monoclinic CaY₂ZrN₄ (P2/m) was studied in DFT (r2SCAN), where its elastic stiffness C44 equals 125 GPa, its elastic stiffness C55 equals 126 GPa, its elastic stiffness C66 equals 135 GPa, its elastic stiffness C15 equals -5.2 GPa, its elastic stiffness C25 equals 2.1 GPa and its elastic stiffness C35 equals -3.9 GPa.
orthorhombic Sr₂Cu₃Ge (Fmmm) was studied in DFT (r2SCAN), where its ρλ along the worst axis equals 140 ×10⁻¹⁶ Ω m².
Within DFT (r2SCAN), cubic Ni₆Zn₂B (Fm3̄m) is found to have a Vzz(Ni) of 0.09 ×10²¹ V/m², a Ni quadrupolar asymmetry parameter ηQ of 0.00, an absolute value of the nuclear quadrupole coupling constant of nickel of 0.341 MHz, a highest-frequency Ni NQR line of 0.170 MHz, a Vzz(Zn) of 0.00 ×10²¹ V/m² and a Vzz(B) of 0.00 ×10²¹ V/m².
hexagonal Au₂Al₂Sn (P6₃/mmc) was studied in hybrid DFT (HSE06), where its calculated band-gap energy equals 0.00 eV.
Within r2SCAN+rVV10, the Mössbauer signal from 193Ir nuclei in monoclinic La₆IrSe₅ (C2/m) is found to have a δIS (Ir, rel. to Ir metal) of 3.52 mm/s.
Ti5AuSn3 (Ima2) was studied in DFT (r2SCAN), where its Fermi-level density of states equals 0.68 per eV per atom.
Y2TiTaSi2 (P-4m2) was studied in DFT (r2SCAN), where its average Bader volume of Y equals 17.1 Å^3, its average Bader volume of Ti equals 11.7 Å^3, its average Bader volume of Ta equals 20.5 Å^3 and its average Bader volume of Si equals 28.6 Å^3.
Within DFT (r2SCAN), tetragonal Ti₂AlSn (I4̄m2) is found to have a first-neighbor distance r(Ti–Al) of 2.80 Å and a first-neighbor distance r(Ti–Sn) of 2.80 Å.